First-principles data

## O vacancy with added 2 H near the interface of Al2O3 on Si(001), 0.2 Å into the amorphous Al2O3 from interface 1, the upper (001) face of Si against Al2O3
HSE06 results
remark: one site in one model; the passivant doesn't stay bonded at the defect; includes a wider rearrangement of the stack; its depth differs with its charge; not checked against measurements
binding energy (positive if bound) relative to 2 free H atoms (Fermi level at the VBM of Si): 5.25 eV

## CH₃CHCH₂ on the Co/Si-terminated (110) surface of CoSi₂
RPBE//rev-vdW-DF2 results
remark: the same calculation in rev-vdW-DF2 missed its lab check on binding energies
ΔG of adsorption at 200 °C and a pressure of 10 Pa, harmonic adsorbate model: 0.75 eV
ΔG of adsorption at 300 °C and a pressure of 10 Pa, harmonic adsorbate model: 1.02 eV
ΔG of adsorption at 400 °C and a pressure of 10 Pa, harmonic adsorbate model: 1.30 eV

## Ag (Fm-3m), Sc on Ag's site at the intrinsic stacking fault on (111)
r2SCAN (VASP) results
relaxation volume Ω_rel in the bulk-like region distant from the fault: 3.8 Å³

## O interstitial in 1:1:2 (In:Ga:Zn) amorphous In-Ga-Zn oxide, at a site where it rests at charge 0 as a peroxide ion, with O bonded to Ga at 1.90 Å, In at 2.47 Å, and O bonded to Ga at 1.89 Å, Zn at 2.03 Å
DD-PBE0 results
remark: a learned potential made the glass; not checked against measurements, and a related check on crystals missed; one site in one model; includes a lasting rearrangement of the glass
transition level ε(0/2−) measured down from the CBM: 1.21 eV
transition level ε(0/2−) measured from the VBM: 2.34 eV

## Co at the coincidence interface of Cu(111) with Ti(0001), one solute atom per 0.66 nm², matched at 4:3 surface cells, rotated by 30°, Ti strained by -0.6% and -0.6%
r2SCAN results
remark: not checked against measurements; an idealized interface, with no sites tried inside the Ti
min E_seg vs. substitutional solute in bulk Cu (E_seg < 0: segregation favored): -0.28 eV

## monoclinic hafnia (P2₁/c), C_O-Hᵢ pair, charge 0, spin 1/2, on the O site with 3 Hf at a mean 2.08 Å, about C1 symmetry, nucleus: C with 1 H at 1.10 Å and 3 Hf at 2.18 to 2.30 Å, part of the defect and with the most spin
r2SCAN on HSE06 geometries results
remark: this charge is never the stable one; in a test radical the isotropic part was over 25% off the all-electron value
A_iso(¹³C): 106 MHz
b(¹³C) (where A∥ = a + 2b): 65.0 MHz

## molybdenum (Mo) (Im-3m), freestanding 0.63 nm thick membrane with (100) surface orientation, made, 4-atomic-layer slab, ordered Cl adsorption on the top side at a coverage of 10.1 × 10¹⁴ atoms/cm²
r2SCAN results
remark: not checked against measurements; the adsorbed atoms are so close that they probably repel and overlap; for the clean film: magnetic here, unlike the bulk, perhaps spuriously
chlorine adsorption energy ΔE_ads per adatom (referenced to ½ Cl₂, negative if favorable, without zero-point correction): -2.92 eV

## Hf_W–V_S complex in free-standing monolayer 2H-WS₂
r2SCAN+rVV10 results
remark: a lower bound, as the guest's own compounds aren't counted; not checked against measurements
formation enthalpy of the neutral defect, ΔHf(q = 0), W-rich, Hf chemical potential set by hcp Hf: 1.10 eV
formation enthalpy of the neutral defect, ΔHf(q = 0), S-rich, Hf chemical potential set by hcp Hf: -0.17 eV

## amorphous Al₂O₃ with 7.2 F/nm², reaction Al* + F* + SiCl4(g) → AlCl* + SiFCl3(g) at a top Al atom (originally bonded to 2 O and 2 F), lateral cell area of 1.11 nm²
RPBE//r2SCAN+rVV10 results
remark: not checked against measurements; one patch of a glass that a learned potential made; the surface is metastable, as it has a lower form
ΔE_uptake of the ligand: -0.17 eV

## dissociation of adsorbed HCHO into adsorbed CH₂ and O on Co(0001)
r2SCAN+rVV10//rev-vdW-DF2 results
remark: the same calculation in rev-vdW-DF2 missed its lab check
ETS − EIS, with the adsorbed reactant as initial state: 0.71 eV
TS energy vs. gas-phase reactant: -0.63 eV

## clean stepped Si(001)-2×1 with rebonded SB steps, reaction SiH4(g) → SiH3* + H* (dissociative adsorption) at two neighbouring rebonded atoms at a step's foot (bare Si and bare Si), 4.73 nm² slab cell
rev-vdW-DF2//r2SCAN+rVV10 results
remark: not checked against measurements; the steps were kept buckled, though a level form with spins is lower in some methods
E_ads before reaction (negative = bound): -0.41 eV

## the gas-phase dissociative electron attachment e⁻ + SnClI2 → SnClI⁻ + I
r2SCAN-D4//ωB97X-D3(BJ) results
remark: not checked against measurements
thermochemical threshold at 0 K: -0.74 eV

## indium phosphide (InP) (F-43m), Ca_In at the (111) CTB, rotation-type twin, net charge -1, vs. the equivalent bulk site on whichever side of the polar fault is lower in energy
HSE06 on r2SCAN geometries (VASP) results
remark: not checked against measurements; uncertain by about 0.005 eV from the potential step across the fault
site energy E_site in hexagonal (ABA) stacking at a distance of 1.3 Å from the central plane of the fault in the anion-face direction: -0.032 eV
relative energy of the site with local cubic stacking 2.1 Å from the fault midplane on the cation-face side: -0.028 eV

## amorphous SiO₂ with 4.1 OH per 100 Å² of surface, reaction MoOF4 → MoOF3* + F* at a full inhibitor layer of acetic acid (bound by AcOH + OH* → C2H3O2* + H2O; 3.4 per nm²), less one molecule per cell,, lateral cell area 1.45 nm², under 10 Pa of gas
transition-state theory on rev-vdW-DF2//r2SCAN+rVV10 results
remark: not checked against measurements; one patch of a glass that a learned potential made; the slab has a lower form; with estimated vibrations
common logarithm of the forward reaction rate coefficient (per second, from the adsorbed state) at 400 °C: 2.0

## gaseous SOCl2⁺, doublet, cation of: thionyl chloride
ωB97X-D3(BJ) results
mode 1 harmonic frequency (6 modes sorted low to high): 219 cm⁻¹
mode 2 harmonic frequency (6 modes sorted low to high): 319 cm⁻¹
mode 3 harmonic frequency (6 modes sorted low to high): 354 cm⁻¹
mode 4 harmonic frequency (6 modes sorted low to high): 526 cm⁻¹
mode 5 harmonic frequency (6 modes sorted low to high): 612 cm⁻¹
mode 6 harmonic frequency (6 modes sorted low to high): 1262 cm⁻¹

## CH₂CCHC(CH₂)O* dissociation to CH₂CCHCCH₂* + O* on Si-terminated PtSi(011) (cell axes ordered b < a < c)
harmonic transition-state theory on r2SCAN+rVV10//rev-vdW-DF2 results
remark: the same calculation in rev-vdW-DF2 missed its lab check on barriers; the surface itself rearranges
log10 of the reverse rate coefficient in s⁻¹ per surface site at 300 °C, for unit coverages of the reacting species: 1.8

## atom of chlorine bound to the Si termination of HfSi(210) (axes chosen so that b < c < a)
detailed balance with unit sticking on RPBE//rev-vdW-DF2 results
remark: the same calculation in rev-vdW-DF2 missed its lab check on binding energies
log10 k_des(200 °C) in s⁻¹: -24.5
log10 k_des(300 °C) in s⁻¹: -17.8
log10 k_des(400 °C) in s⁻¹: -13.1

## Cu substituting for Ru at the RuAl(110)/N-terminated TiN(111) coincidence interface, substitution at the most open Ru site, coverage one solute per 1.64 nm², 13 and 21 surface cells matched, relative rotation 11.3°, TiN strained 1.7% and -1.2%
r2SCAN results
remark: not checked against measurements; an idealized interface, with no sites tried inside the TiN
bulk-to-segregation-site energy difference for the solute, substitutional in bulk RuAl as reference (negative = exothermic segregation): 0.08 eV

## otherwise clean AlN(10-10), reaction C2H5* + H* → C2H6(g) (recombinative desorption) at two bonded surface atoms (Al-C2H5 and N-H), 1.23 nm² cell
rev-vdW-DF2//r2SCAN+rVV10 results
remark: not checked against measurements
ΔE_rxn (separated products): 1.45 eV
surface reaction energy excluding product desorption: 1.04 eV
desorption energy E_des (gaseous product): 0.40 eV

## oxidation of Ga(OH)₂(H₂O)-PH₂ (cluster representation of GaP) at its Ga–P bond by the aqueous H₂O₂/H₃O⁺ system, 3 more explicit waters, c(etchant) = 1 mol/L, etchant preassembled, oxidation in multiple steps
ωB97M-V/C-PCM//B3LYP-D4 results
remark: this method missed its lab check; probably too high, as this functional overestimates saddles with a long O-O bond; the metal has fewer neighbors than in many solids, so may react far more easily than its film; the metal may hold too few waters; ωB97M-V's barriers on metals are below measured ones
Gibbs energy of activation at 25 °C taken as the largest increase from the reactants or any preceding minimum: 100.4 kJ mol⁻¹
log10 of the Eyring rate constant per bond (s⁻¹) at 25 °C and 1 M preassociated etchant: -4.8

## bare NiAl(110), Al atom (bonded to 2 C, and to 2 Ni of the surface) of intact adsorbed AlHMe2, coverage 1.08 per nm²
RPBE ΔSCF on r2SCAN+rVV10 geometries results
remark: its lab check passed, but had no case like this; partly dissociated, with a bond stretched by over 18%; its calibration, in a metal, may not carry over
BE(Al 2p3/2) relative to the Fermi edge with single-line experimental calibration: 72.31 eV

## gas-phase reaction BCl3 + H2O → BCl2(OH) + HCl
ωB97M-V//PBE0-D3(BJ) results
reaction enthalpy ΔHr at T = 298 K: -58.1 kJ mol⁻¹
free energy change ΔG for the reaction at 298 K, 1 bar: -59 kJ mol⁻¹
free energy change ΔG for the reaction at 500 K, 1 bar: -60 kJ mol⁻¹
free energy change ΔG for the reaction at 700 K, 1 bar: -61 kJ mol⁻¹

## SrZrO₃ in its perovskite form, (110)-oriented film under 0% biaxial strain, space group P-1, pseudocubic axes with a ≤ b, single domain, 0 K, constant strain
r2SCAN+rVV10 with PBEsol's Born charges and ε∞ results
remark: not checked against measurements
out-of-plane dielectric constant between fields of ±1 MV/cm: 35.2
P_ind normal to the film (E = 1 MV/cm): 3.03 μC/cm²
capacitive energy density at 1 MV/cm (E ⊥ film plane): 1.51 J/cm³

## SiH₂OCH(CH₂N(CH₃)₂)(CH₃)* → dmap* + SiH₂* on Ni-terminated δ-Ni₂Si(100) (b < a < c), dmap: 1-dimethylamino-2-propoxide
rev-vdW-DF2 results
remark: this method missed its lab check; a much lower path may exist
ETS − EIS, with the adsorbed reactant as initial state: 1.12 eV

## non-crystalline In-Zn oxide of metal composition In:Zn = 2:1, O vacancy (charge +1; the missing O was bonded to 2 In and 2 Zn; nearest metals In at 1.8 Å, Zn at 2.3 Å, Zn at 2.6 Å, In at 2.6 Å and Zn at 3.3 Å)
HSE06 results
remark: not checked against measurements; a learned potential made the glass; it may ionize in a larger cell
energy with respect to the mean of the two adjacent charge states (positive means this state is never stable): 0.96 eV

## WCl₅ on TiN(111) with the next N layer replaced by a full layer of O, non-dissociative adsorption, θ = 1.08 nm⁻²
r2SCAN+rVV10 results
remark: an idealized termination; at best metastable, as a reacted form is lower in r2SCAN+rVV10
shortest non-bonded adsorbate Cl to surface Ti distance: 3.82 Å
largest change in d(W–Cl) from the free to the adsorbed molecule: -0.006 Å

## copper (Cu) (Fm-3m), substitutional Nb on the Cu site at the maximum of the generalized stacking fault energy (GSFE) curve for 1/2[1-10] slip on the (110) plane
RPBE on r2SCAN geometries results
remark: not checked against measurements; the reference site may not be converged
segregation energy at the site closest to the fault plane (negative = bound): -0.002 eV
segregation energy at the lowest-energy site near the fault (negative = bound): -0.124 eV

## C₂H₆/GaN(10-10) adsorption system with a bare substrate, non-dissociative adsorption, θ = 1.01 nm⁻²
RPBE-D3//r2SCAN+rVV10 results
remark: not checked against measurements
E_ads (negative for stable adsorption): -0.33 eV

## threefold-coordinated Ge atom bonded to three Si atoms near the interface of strain-relaxed Si₀.₇₅Ge₀.₂₅(001) with SiO₂, 0.5 Å into the Si0.75Ge0.25 from interface 2, total charge +1, reaction: Ge-H + H in a bond of the channel → bare Ge + H2
HSE06 results
remark: one path at one site in one model; the reactants have a lower arrangement; this method missed its lab check
forward activation energy: 0.89 eV
reaction energy, ΔE: 0.11 eV

## B–Cu pair (neutral atoms, isolated), lowest-energy state found, with respect to the isolated atoms
scalar-relativistic r2SCAN results
remark: not checked against measurements
pair potential V(r) at r = 0.8 Å: 52.53 eV
pair potential V(r) at r = 0.9 Å: 30.83 eV
pair potential V(r) at r = 1 Å: 18.23 eV
pair potential V(r) at r = 1.1 Å: 10.45 eV
pair potential V(r) at r = 1.2 Å: 5.455 eV
pair potential V(r) at r = 1.3 Å: 2.212 eV

## W/F/W sandwich with bcc (001) leads and an F coverage of 8.3 atoms/nm², bottom-up layer sequence, 0° between close-packed rows
RPBE results
remark: the same calculation in r2SCAN missed its lab check; an idealized interface
work of separation at the weakest cut: 1.87 J m⁻²

## amorphous InGaZnO₄ generated with a cooling rate of 270 K/ps, 13 O atoms (those within 4 Å of the defect) at an O vacancy (charge 0; the missing O was bonded to 1 In and 2 Ga; nearest metals Ga at 1.7 Å, In at 2.0 Å, Ga at 2.1 Å, Ga at 3.0 Å and Zn at 3.3 Å)
r2SCAN results
remark: not checked against measurements; a learned potential made the glass
mean O 1s binding energy shift in the initial-state approximation, relative to the same atoms without the defect: -0.17 eV